{"compound": "indium gallium oxide (amorphous, 1 In per 1 Ga)", "system": "O atom (bonded to 1 In and 2 Ga; 2.76 Å from the defect) at interstitial H (charge +1; as a hydroxyl; nearest metals Ga at 2.4 Å, In at 2.6 Å, In at 2.6 Å, In at 2.9 Å and In at 3.2 Å)", "method": "r2SCAN", "remark": "such values missed their lab check; a learned potential made the glass", "¹⁷O NMR quadrupolar coupling parameter C_Q [MHz]": 5.48, "EFG asymmetry parameter η": 0.62}
{"compound": "clean Si(001)-(2×1) apart from the reaction site", "system": "reaction CH3* + H* → CH4(g) (recombinative desorption) at neighbouring atoms of two dimers in one row (Ge-CH3 and Ge-H), 2.36 nm² supercell", "method": "r2SCAN+rVV10", "remark": "the reference surface relaxed to a lower form", "d(C–H) at the TS (bond formed) [Å]": 1.49, "R(Ge-C) in the transition-state geometry, bond broken [Å]": 2.20, "R(Ge-H) in the transition-state geometry, bond broken [Å]": 1.84, "lower bound on the imaginary frequency of the transition state [cm-1]": 1298}
{"compound": "indium gallium zinc oxide (InGaZnO4)", "space_group": "P2/m", "system": "H_{i}, no cation disorder, lowest-energy geometry found on the diffusion pathway", "method": "HSE06", "remark": "a rival form or path lies close; not checked against measurements", "lowest of the three principal elastic dipole components, charge +1, Fermi level pinned to the VBM (positive = lattice dilation) [eV]": 1.3, "intermediate principal value of the force dipole tensor (elastic dipole, positive for dilation of the crystal) in the +1 charge state, E_F at the valence band top [eV]": 4.4, "most positive principal value of the elastic dipole tensor for charge state +1, Fermi level pinned at the VBM (positive for an expansive defect) [eV]": 9.9}
{"compound": "Pca2_1 ZrO2:Mo with 12.5% Mo and 6.25% charge-compensating vacancies, both on the cation sublattice", "system": "at zero stress, single quasirandom Zr26Mo4O64 supercell without domain walls, tensor axes: 1 long axis, 3 along P (P = 0 in fluorite)", "method": "PBEsol", "remark": "not checked against measurements", "C44 [GPa]": 58, "C55 [GPa]": 35, "C66 [GPa]": 72}
{"compound": "amorphous Si3N4 with 4.3 F and 4.3 NH per nm²", "system": "etch step F2(g) → F (on a further H) + F (on a further N), with the surface's N-H parted, which frees HF (the first reaction of F2 near the Si-N back bond of (*N)3SiF), at a site with one N that starts bonded to Si at 1.74, Si at 1.77 and Si at 1.79 Å, 1.16 nm² cell", "method": "HSE06-D3(BJ)//r2SCAN+rVV10", "remark": "one patch of a glass that a learned potential made; one site of one small amorphous model; the surface is metastable, as it has a lower form", "computed initial thin-slab band gap including surface states [eV]": 4.97, "E_HOMO − E_vac of the slab before reaction [eV]": -6.93, "E_LUMO (slab, before reaction, vs. vacuum) [eV]": -1.96}
{"compound": "Si vacancy with added 4 H near the interface of nitrided SiO2 on 4H-SiC(11-20)", "system": "d = 2.2 Å into 4H-SiC from interface 1", "method": "HISS", "remark": "one site in one model; one charge is only metastable; the same calculation in HSE06 missed its lab check", "+2/0 CTL referenced to the 4H-SiC VBM [eV]": -0.10, "+1/0 CTL referenced to the 4H-SiC VBM [eV]": -0.29}
{"compound": "zinc-blende gallium monoarsenide", "space_group": "F-43m", "system": "(H_{i} + N_{As}) complex, charge +1, C3v symmetry, local vibrational mode: the 3rd highest of 4, 2-fold degenerate", "method": "RPBE at r2SCAN's lattice", "harmonic mode frequency ω (64-site supercell, Brillouin zone sampled at one point) [cm-1]": 426}
{"compound": "gaseous FeCl2(CO)2", "system": "name: dicarbonyldichloroiron", "method": "ωB97M-V//ωB97X-D3(BJ)", "remark": "not checked against measurements", "ionisation energy (vertical) [eV]": 9.39, "vertical first electron affinity [eV]": 1.69, "adiabatic electron affinity E_ea [eV]": 2.36, "vertical detachment energy (VDE) of the anion [eV]": 3.05}
{"compound": "indium monoarsenide (InAs)", "space_group": "F-43m", "system": "(111) ISF, biaxially stretched by 2% in the plane", "method": "PBEsol on r2SCAN geometries", "change in electron potential energy across the fault in the direction of the cation face [eV]": 0.035}
{"compound": "elemental ruthenium (Ru)", "space_group": "P63/mmc", "system": "deformation-type intrinsic stacking fault (I2) on (0001), short supercell", "method": "PBEsol on r2SCAN geometries", "remark": "the same calculation in r2SCAN missed its lab check on alloys", "fault energy per unit area [mJ/m²]": 651}
{"compound": "Mo(110) with a terrace Br coverage of 0.9 nm⁻²", "system": "etch step *MoBr + *Br → MoBr2(g) (the Mo is an adatom, and takes Br from the terrace), 1.12 nm² supercell", "method": "RPBE//r2SCAN+rVV10", "remark": "not checked against measurements; the initial surface has a lower form", "reaction energy to the adsorbed product in its most stable configuration found [eV]": 0.04}
{"compound": "H2O2 adsorbed on fluorinated monoclinic HfO2(001), with 7.6 bridging F per nm²", "system": "coverage 0.95 per nm², intact", "method": "rev-vdW-DF2//r2SCAN+rVV10", "remark": "not checked against measurements; one of several forms of this termination; the surface is metastable, as it has a lower form", "E_ad (negative values indicate attraction to the surface) [eV]": -1.29}
{"compound": "the reaction AlH3* → AlH2* + H* on Al/Ni-terminated NiAl(110)", "method": "harmonic transition-state theory on rev-vdW-DF2", "remark": "this method missed its lab check on barriers", "decadic logarithm of the forward rate coefficient in s⁻¹ at 200 °C": 13.0, "decadic logarithm of the forward rate coefficient in s⁻¹ at 300 °C": 13.1, "decadic logarithm of the forward rate coefficient in s⁻¹ at 400 °C": 13.1, "log10 of the reverse rate constant in s⁻¹ at 300 °C, per site at unit coverages": 10.7, "log10 of the probability of reaction per surface impingement from the gas at 300 °C": 0.0}
{"compound": "the gas-phase dissociative electron attachment e⁻ + InS → In + S⁻", "method": "ωB97M-V//ωB97X-D3(BJ)", "remark": "not checked against measurements", "thermochemical reaction threshold ΔE(0 K) [eV]": 0.88}
{"compound": "c-elemental silicon", "system": "S_{Si}, spin-polarized, total moment 1 μB at charge state +1 and 0 μB at charge state 0", "method": "HSE06", "remark": "such barriers missed their lab check, and real ones can be far lower", "Marcus barrier for electron capture in charge state +1 [eV]": 0.58}
{"compound": "gas-phase CO⁺ formation via e⁻ + GeCl2(CO) → GeCl2 + CO⁺ + 2e⁻", "method": "r2SCAN-D4//ωB97X-D3(BJ)", "remark": "not checked against measurements", "thermochemical reaction threshold ΔE(0 K) [eV]": 13.97}
{"compound": "gas-phase reaction SnCl3(NSi2H6) → SnCl3 + NSi2H6", "system": "NSi2H6: disilylamido", "method": "PBE0-D3(BJ)", "Sn-L bond length in the reactant (L = leaving ligand, bound through N) [Å]": 1.993, "total Mayer-Wiberg bond order to the leaving ligand": 0.80, "relaxed bond stiffness (inverse compliance) of the bond being cleaved [N/m]": 316, "Bader fragment charge of the leaving ligand before dissociation [e]": -0.49, "vertical bond dissociation energy, electronic energy only [kJ/mol]": 332}
{"compound": "the gas-phase dissociation IrCl(NH2)⁻ → IrCl + NH2⁻", "method": "ωB97M-V//ωB97X-D3(BJ)", "remark": "not checked against measurements", "fragmentation energy at 0 K [eV]": 4.97}
{"compound": "Mn occupying an Al site at the coincidence-site-lattice Σ3 (112)[1-10] symmetric tilt boundary in L1_2 Al3Sc", "system": "one solute per 1.64 nm² of GB, occupying the Al site that is most compressed", "method": "r2SCAN", "remark": "not checked against measurements", "energy change on moving the solute from a substitutional site in bulk Al3Sc to the segregation site [eV]": -0.11}
{"compound": "the reaction CH2C(NH2)NH2* → CH2C(NH)NH2* + H* on Ni/Si-terminated NiSi(111)", "method": "RPBE//rev-vdW-DF2", "remark": "the surface itself rearranges", "activation energy (E_a) relative to the adsorbed reactant state [eV]": 0.78, "TS energy vs. gas-phase reactant [eV]": -0.35}
{"compound": "reaction Ti(N(CH3)2)2Cl2* + Al* → Ti(N(CH3)2)2Cl* + AlCl* on Al-terminated Al3Ti(110)", "method": "rev-vdW-DF2", "remark": "this method missed its lab check; a lower path, on which other bonds change too, may exist", "energy barrier measured from the isolated adsorbed reactants [eV]": 0.97}
{"compound": "gaseous ZrF(OH)", "system": "name: fluoro(hydroxo)zirconium", "method": "ωB97M-V//ωB97X-D3(BJ)", "remark": "a ground state's spin is unsure", "energy change of the anion on relaxation from the neutral geometry [eV]": -0.07}
{"compound": "amorphous Al2O3 surface with an OH density of 7.2 nm⁻²", "system": "reaction [C2H3O2]* + HfCl4 → Cl* + [C2H3O2]HfCl3* at a full inhibitor layer of acetic acid (bound by AcOH + OH* → C2H3O2* + H2O; 5.4 per nm²), at a gas pressure of 10 Pa, in a 1.11 nm² simulation cell", "method": "transition-state theory on optB88-vdW//r2SCAN+rVV10", "remark": "not checked against measurements; one patch of a glass that a learned potential made; the reference layer relaxed to a lower form; the slab has a lower form; with estimated vibrations", "activation energy for reaction out of the adsorbed state from the Arrhenius equation at 250 °C [eV]": 2.10, "log10(k/s⁻¹) from the adsorbed state at 250 °C": -7.2, "log10(k_rev/s⁻¹) at 250 °C": 12.7, "lg(r_f / s⁻¹) per site, reverse reaction excluded, T = 250 °C": -7.2}
{"compound": "the gas-phase reaction Hf(CH3O)(MeCp)2(CH3) + cyclo[CH2SiH2CH2SiH2] → Hf(CH2SiH2CH2SiH2CH3)(CH3O)(MeCp)2", "system": "second reactant: a molecular model of a carbosilane ring of two Si; surface modeled: a low-k organosilicate", "method": "ωB97X-D3(BJ)", "R_Hf–C (reacting bond in reactant 1) [Å]": 2.27, "Mayer's bond order for the reacting hafnium-carbon bond in the first-listed reactant": 1.07, "Hirshfeld charge of Hf in the first reactant [e]": 0.56, "Si–C interatomic distance for the bond undergoing reaction in the second reactant [Å]": 1.89, "Mayer bond order (MBO) of the reactive Si–C bond in the second reactant": 1.03, "q(Si) (Hirshfeld, reacting atom of reactant 2) [e]": 0.34}
{"compound": "interstitial H in amorphous In-Ga-Zn oxide (In:Ga:Zn = 5:1:3)", "system": "168-atom sample no. 1", "method": "HISS + transition-state theory with r2SCAN prefactors", "remark": "a learned potential made the glass; the activation energy is too high, to judge by measurements", "diffusion activation energy of the defect (charge state +1, 100–400 °C) [eV]": 1.32, "log10 of the Arrhenius prefactor of the diffusivity in cm²/s for charge +1 between 100 and 400 °C": -1.3}
{"compound": "gas-phase dissociation AsMe2(iPr) → AsMe(iPr) + CH3", "method": "CCSD(T)//ωB97X-D3(BJ)", "remark": "not checked against measurements", "BDE(0 K) [eV]": 2.78}
{"compound": "bare monoclinic WO3(001) substrate", "system": "ordered monolayer of the sulfonic acid C12H26O3S (R-SO3H → RSO3* + H*, R = dodecyl, H* on a surface anion), 3.69 molecules/nm², 2 per cell", "method": "rev-vdW-DF2", "remark": "protons moved, so the layer isn't quite the equation's product", "count of tail torsion angles in the gauche state [per cell]": 0, "average number of bonds between adsorbate and surface, N_b [per molecule]": 1, "average length of the bonds between the molecule's oxygen and surface tungsten [Å]": 2.25}
{"compound": "gallium-doped wurtzite Al0.67Sc0.33N (16.7% of cation sites)", "system": "(0001) film, in-plane biaxial strain +3%, a single quasi-random Al24Sc16Ga8N48 configuration", "method": "LDA", "remark": "not checked against measurements", "a lattice parameter [Å]": 3.347, "cell parameter c [Å]": 4.751}
{"compound": "diamond-cubic germanium", "space_group": "Fd-3m", "system": "(Si_{Ge} + N_{Ge}) complex, at the measured lattice, charge 0, Cs symmetry, local vibrational mode: the 3rd highest of 5, mainly a stretch of Ge-Si", "method": "r2SCAN", "ν_harm(¹⁵N) − ν_harm(¹⁴N) for isotopic substitution of the defect N [cm-1]": -0.6, "change in harmonic wavenumber when the defect's silicon-28 atom is replaced by silicon-30 [cm-1]": -9.6}
{"compound": "gas-phase reaction PtCl2 → PtCl + Cl", "method": "ωB97M-V//PBE0-D3(BJ)", "remark": "not checked against measurements; spin-orbit coupling is treated only roughly; the program warned about an electronic state", "ΔH_diss(298 K) of the bond [kJ/mol]": 326.3, "Gibbs free energy change of the reaction at 298 K and 1 bar [kJ/mol]": 286, "Gibbs free energy change of the reaction at 500 K and 1 bar [kJ/mol]": 257, "Gibbs free energy change of the reaction at 700 K and 1 bar [kJ/mol]": 229}
{"compound": "amorphous In-Ga-Zn oxide (In:Ga:Zn = 2:1:1)", "system": "In atom (with a share of the trapped electrons; neighbours O at 2.12, 2.25, 2.26 and 2.30 Å; nearest metal Zn at 2.90 Å; 2.6 Å from the defect) at interstitial H (charge -1; as a hydroxyl; nearest metals In at 2.6 Å, Zn at 2.6 Å, In at 2.6 Å, In at 2.6 Å and Zn at 2.7 Å)", "method": "r2SCAN", "remark": "such values missed their lab check, which had only other elements; a learned potential made the glass; it may ionize in a larger cell; metals trap two of the electrons, and in HSE06 such forms are almost never as stable as charge +1", "¹¹⁵In NMR quadrupolar coupling parameter C_Q [MHz]": -151, "EFG asymmetry parameter η": 0.86}
{"compound": "gas-phase pre-insertion complex of IrF6 and SiCl2 leading to Ir(SiCl2F)F5", "system": "quartet electronic state", "method": "r2SCAN-D4//ωB97X-D3(BJ)", "remark": "not checked against measurements; strong spin-orbit coupling is left out", "ΔH_298 with respect to the isolated reactants [kJ/mol]": -185.8}